With LC-ωPBE-D3(BJ)/SMD//B3LYP-D4 with no outer waters, we obtain for the aqueous conversion of [Y(C2O4)(H2O)7]⁺ (tricapped trigonal prismatic, singlet, ligand bound by 2 carboxyl O) to [Y(C2O4)(H2O)6]⁺ (square antiprismatic, singlet, ligand bound by 2 carboxyl O) (balanced by liquid water; ligand, in any protonation state: oxalate) (remark: not checked against measurements) a standard Gibbs energy change (ΔG°, 25 °C) of -23.4 kJ/mol.

With ωB97M-V/SMD//B3LYP-D4 with no outer waters, we obtain for the aqueous conversion of [CeF(OH)(H2O)5]⁺ (distorted capped trigonal prismatic, doublet) to [CeF(OH)(H2O)4]⁺ (octahedral, doublet) (atom balance closed with H2O(liq)) (remark: not checked against measurements) a standard Gibbs energy change (ΔG°, 25 °C) of -7.2 kJ/mol.

Calculations on the reaction [I]* + HfCl4 → Cl* + [I]HfCl3* at a full inhibitor layer of iodoethane (bound by EtI → C2H5* + I*; 1.7 per nm²), less one molecule per cell, on a-HfO2 slab with 6.7 surface OH per nm² (surface cell area 1.19 nm²) with r²SCAN+rVV10 (remark: one patch of a glass that a learned potential made) yield a shorter of the two Hf-I distances involved in the reaction at the transition state of 2.83 Å, a d_long(Hf-I) of the reacting pairs at the TS of 3.53 Å, a shorter of the two Cl-Hf distances involved in the reaction at the transition state of 2.47 Å and a d_long(Cl-Hf) of the reacting pairs at the TS of 3.34 Å.

With r2SCAN, we obtain for an In atom (bonded to 6 O; 3.75 Å from the defect) at an O vacancy holding one H (charge -1; as H on metal; the missing O was bonded to 2 In and 1 Zn; nearest metals Zn at 1.7 Å, In at 1.7 Å, In at 2.3 Å, Zn at 3.2 Å and In at 3.3 Å) in InGaZnO4 (amorphous, low density, 5.53 g/cm³) (remark: such values missed their lab check, which had only other elements; a learned potential made the glass; metals trap two of the electrons, and in HSE06 such forms are almost never as stable as charge +1) a ¹¹⁵In quadrupolar coupling constant C_Q of 224 MHz and an asymmetry η_Q of the quadrupole coupling tensor of 0.76.

With G0W0@r²SCAN + r²SCAN relaxation energies, we obtain for S_O in tetragonal ZrO2 (remark: the host's gap may be too narrow; not converged with the cell's size; not checked against measurements) a (0/+2) charge transition level above the VBM of 2.55 eV.

Calculations on an In atom (bonded to 6 O; 3.86 Å from the defect) at an O vacancy holding one H (charge -1; as H on metal; the missing O was bonded to 2 In, 1 Ga and 1 Zn; nearest metals In at 1.8 Å, In at 1.9 Å, In at 2.7 Å, In at 3.3 Å and Ga at 3.6 Å) in non-crystalline In–Ga–Zn oxide with [In]:[Ga]:[Zn] = 5:1:3 with r2SCAN (remark: such values missed their lab check, which had only other elements; a learned potential made the glass; it may ionize in a larger cell; metals trap two of the electrons, and in HSE06 such forms are almost never as stable as charge +1) yield a ¹¹⁵In quadrupolar coupling constant C_Q of 222 MHz and an asymmetry η_Q of the quadrupole coupling tensor of 0.51.

Calculations on hydrogen interstitial defect in a-In-Zn-O, In/Zn = 2/1 (site average) with HISS (remark: a learned potential made the glass; not checked against measurements) yield a minimum one-hop energy barrier, proton to another O atom, q = +1 of 0.82 eV.

Calculations on W_Si in zinc blende Ge0.5Si0.5 (ordered structure, neutral charge state, 2 unpaired electrons) with HSE06 (remark: from a small supercell, whose images affect the defect strongly) yield a W self-force constant (same in all directions) of 16.0 eV/Å².

With PBEsol, we obtain for the band of the bend of OH bonded to three Al (the higher in wavenumber of 2 such; 5 modes per cell) on hydroxylated α-Al2O3(1-102), with 4.1 terminal OH and 4.1 bridging OH per nm² (1.2 nm² cell) (remark: such values missed their lab check in r2SCAN+rVV10) an ω_harm (intensity-weighted mean) of 1281 cm-1.

Calculations on the aqueous reaction Si(OH)(CH3)2(OSiH3) + H3PO4 → Si(OH)(CH3)2(OP(O)(OH)2) + SiH3(OH) (undissociated molecules at 1 mol/L in pure water, no explicit solvent) with DLPNO-CCSD(T)/CBS//B3LYP-D4 plus ωB97M-V/SMD solvation (remark: checked against only a few measurements) yield a ΔG of reaction (25 °C) of 5.8 kJ/mol.

With HSE06 on r²SCAN geometries, we obtain for an In atom (neighbours O at 2.14, 2.15, 2.17, 2.17 and 2.41 Å; nearest metal Ga at 3.15 Å; 2.27 Å from the defect) at an O vacancy (charge +1; the missing O was bonded to 3 In and 1 Zn; nearest metals In at 2.1 Å, Zn at 2.2 Å, In at 2.3 Å, In at 2.5 Å and Ga at 3.3 Å) in non-crystalline In–Ga–Zn oxide with [In]:[Ga]:[Zn] = 2:1:1 (remark: not checked against measurements; a learned potential made the glass; it may ionize in a larger cell; this method's Ga and In couplings were 30 to 70% too small in two measured radicals; the isotropic part lacks core polarization; this form is never the stable one in HSE06) an isotropic hyperfine constant A_iso of ¹¹⁵In of 1395 MHz, a weakest principal hyperfine coupling to the indium-115 nucleus of 1368 MHz, a ¹¹⁵In A-tensor principal value (middle by absolute value) of 1370 MHz and a ¹¹⁵In A-tensor principal value (largest by absolute value) of 1447 MHz.

Calculations on a surface Mo atom (bonded to 10 Mo, and to Cl of the adsorbate; level with the adsorbate-free surface's top heavy atom; one of 4 alike) beside the adsorbed product of the step BCl3 → BCl2* + Cl* on bare Mo(110) (coverage 0.89 per nm²) with r²SCAN ΔSCF on r²SCAN+rVV10 geometries (remark: its lab check passed, but had no case like this; the product may have lower forms) yield a Mo 3d5/2 core-electron binding energy (CEBE) from E_F on a scale anchored to one measured line of 227.74 eV, a Mo 3d5/2 relative binding energy (substrate line set to zero) of -0.16 eV, an initial-state contribution to the substrate-referenced molybdenum 3d5/2 binding-energy shift of 0.00 eV and a core-hole screening contribution to the Mo 3d5/2 BE shift relative to the substrate signal of -0.16 eV.

With r2SCAN, we obtain for hydrogen interstitial (H_i) in a-In-Ga-Zn-O with In:Ga:Zn = 10:1:1 (structure 4, 177 atoms per cell, E_F = E_C, μ = ½E(H2)) (remark: a learned potential made the glass; the activation energy is too high, to judge by measurements) an E_f + E_m (lowest formation energy, long-range migration barrier), q = +1 of -0.21 eV.

Calculations on the gas-phase dissociative ionization e⁻ + SiMe2(NHMe) → SiMe(NHMe)⁺ + CH3 + 2 e⁻ with PBE0-D3(BJ)//ωB97X-D3(BJ) (remark: not checked against measurements) yield a thermodynamic energy threshold E_thr at 0 K of 9.73 eV.

With transition-state theory on HSE06-D3(BJ)//r²SCAN+rVV10, we obtain for the ligand transfer F* + Ga(CH3)3 → CH3* + GaF(CH3)2, which hands CH3 to a top Si atom (originally bonded to 3 O and 1 F) on (101) surface of α-cristobalite SiO2 with 4.9 F/nm² (1.63 nm² supercell) (remark: r2SCAN+rVV10 missed its lab check on barriers) a log10 of the rate per vacant site in s⁻¹ for barrier crossing from the gas phase, 1 Torr and 150 °C of -9.0, a log10 of the rate per vacant site in s⁻¹ for barrier crossing from the gas phase, 1 Torr and 250 °C of -7.4, a log10 of the rate per vacant site in s⁻¹ for barrier crossing from the gas phase, 1 Torr and 350 °C of -6.3, a log10 of the rate constant (s⁻¹) from the adsorbed state at 150 °C of -1.5, a log10 of the rate constant (s⁻¹) from the adsorbed state at 250 °C of 0.9 and a log10 of the rate constant (s⁻¹) from the adsorbed state at 350 °C of 2.5.

With scalar-relativistic r²SCAN, we obtain for the isolated neutral Be–Al diatomic system (lowest electronic state found, unrestricted calculation) a number of unpaired electrons (n_α − n_β) at r = 1.2 Å of 3, a number of unpaired electrons (n_α − n_β) at r = 1.3 Å of 3, a number of unpaired electrons (n_α − n_β) at r = 1.4 Å of 3, a number of unpaired electrons (n_α − n_β) at r = 1.5 Å of 3, a number of unpaired electrons (n_α − n_β) at r = 1.6 Å of 3 and a number of unpaired electrons (n_α − n_β) at r = 1.8 Å of 3.

With scalar-relativistic CCSD(T), we obtain for the isolated neutral Tc–Au diatomic system (lowest electronic state found, unrestricted calculation) (remark: unlike r2SCAN's) a number of unpaired electrons (n_α − n_β) at r = 1.5 Å of 2.

With r2SCAN, we obtain for wurtzite-type AlN with lanthanum substituted on 33.3% of the cation sites ((0001) film, +1% biaxial strain, one Al32La16N48 SQS) (remark: not checked against measurements) a c-axis longitudinal acoustic velocity with piezoelectric stiffening of 7.05 km/s.

With harmonic transition-state theory on optB88-vdW//rev-vdW-DF2, we obtain for the formation of Al(N(CH3)2)* and one I adatom from Al(N(CH3)2)I* on the Al-terminated (110) surface of γ-phase TiAl (remark: the same calculation in rev-vdW-DF2 missed its lab check on barriers; the saddle has no imaginary mode on a rigid slab) a log10 of the forward rate constant in s⁻¹ at 200 °C of 4.7, a log10 of the forward rate constant in s⁻¹ at 300 °C of 6.1, a log10 of the forward rate constant in s⁻¹ at 400 °C of 7.0 and a log10 of the reverse rate constant in s⁻¹ at 300 °C, per site at unit coverages of 12.4.

Calculations on an In atom (bonded to 5 O; 3.33 Å from the defect) (the higher in coupling of 2 such) at an O vacancy holding one H (charge -1; as H on metal; the missing O was bonded to 2 In, 1 Ga and 1 Zn; nearest metals In at 2.0 Å, Zn at 2.0 Å, Ga at 2.5 Å, In at 2.6 Å and Zn at 3.1 Å) in non-crystalline In–Ga–Zn oxide with [In]:[Ga]:[Zn] = 1:3:6 with LAK on r²SCAN geometries (remark: such values missed their lab check, which had only other elements; a learned potential made the glass; the structure isn't a minimum in HSE06; metals trap two of the electrons, and in HSE06 such forms are almost never as stable as charge +1; includes a lasting rearrangement of the glass) yield a ¹¹⁵In quadrupolar coupling constant C_Q of 227 MHz.

With HSE06, we obtain for an O dangling bond (backed by one Si) with added H near the interface of SiO2 on Si(111) (4.2 Å into the a-SiO2 from interface 1) (remark: one site in one model; shallow levels aren't counted; a lower structure may be missing) a charge state stable for all Fermi levels in the Si band gap of 0.00 e.

Calculations on Al on Hf's site in a stack of monoclinic HfO2(010) between TiN(001) electrodes with 3.7 more O per nm² (10.8 Å from the electrode's outer plane at interface 2, in the monoclinic HfO2, at a site bonded to 7 O, 9.4×10¹³ per cm²) with r2SCAN (remark: one site in one model; not checked against measurements) yield an E_f at the electrode Fermi level, relative to fcc Al and hcp Hf of 2.62 eV.

With ωB97X-D3(BJ), we obtain for gaseous OPh⁻ (singlet, anion of: phenoxyl radical) a C–O bond length of 1.266 Å, a minimum bond length d_min(C–C) of 1.382 Å, a largest bonded C–C distance of 1.441 Å and a C–H bond length of 1.088 Å.

With transition-state theory on rev-vdW-DF2 on r²SCAN+rVV10 geometries, we obtain for one H2 molecule in Si2N2O with an amorphous structure (remark: not checked against measurements; a learned potential made the glass; uncertain by an order of magnitude or more; a real film may be far more permeable) a dilute-gas permeability at 25 °C (log10 of the value in mol/(m s Pa), median of 5 cells) of -35.6, a dilute-gas permeability at 200 °C (log10 of the value in mol/(m s Pa), median of 5 cells) of -27.4, a dilute-gas permeability at 400 °C (log10 of the value in mol/(m s Pa), median of 5 cells) of -23.2 and a dilute-gas permeability at 900 °C (log10 of the value in mol/(m s Pa), median of 5 cells) of -19.0.